Simulation summary

Compound	System	Theory	Remark	Result
the aqueous cleavage of the Si-O bond of SiF3-OB(OH)2 (a cluster model of borosilicate glass) by HF2⁻	3 further explicit waters, etchant at 1 mol/L, associative path	LC-ωPBE-D3(BJ)/SMD//B3LYP-D4	this method missed its lab check	Gibbs energy of the second intermediate relative to the separated reactants (adduct, 25 °C) -24.7 kJ/mol
Si–As bond rupture of Si(OH)3–AsH2, a Si:As cluster model, by water-solvated HF2⁻	plus 3 explicit H2O, etchant conc. 1 M, proceeding associatively	PBE0-D3(BJ)/SMD//B3LYP-D4	this method missed its lab check	Gibbs energy of the second intermediate relative to the separated reactants (with the bond broken and a new group on the center, 25 °C) 8.4 kJ/mol; Gibbs energy of the third transition state relative to the separated reactants (H transfer, 25 °C) 8.7 kJ/mol